Calculated properties

Cd₂GeAs₄ [Pnma], T = 600 K by r2SCAN -> lattice thermal conductivity within one 100 nm grain (a) 0.70 W/(m K), lattice thermal conductivity within one 100 nm grain (b) 1.2 W/(m K), lattice thermal conductivity within one 100 nm grain (c) 0.93 W/(m K)
Zr₃Ni₂Pd₂Sb₄ [Pm] by HSE06+SOC -> undoped Seebeck coefficient (best conducting, 300 K) 12 μV/K, undoped Seebeck coefficient (best conducting, 600 K) 23 μV/K, undoped Seebeck coefficient (best conducting, 900 K) 25 μV/K, undoped Seebeck coefficient (second, 300 K) -37 μV/K, undoped Seebeck coefficient (second, 600 K) -52 μV/K, undoped Seebeck coefficient (second, 900 K) -60 μV/K